[DFT-HSE06] rutile F2Mg in P4_2/mnm, #136, (110) face, 9.8 Å thick film: E_surf = 0.66 J/m²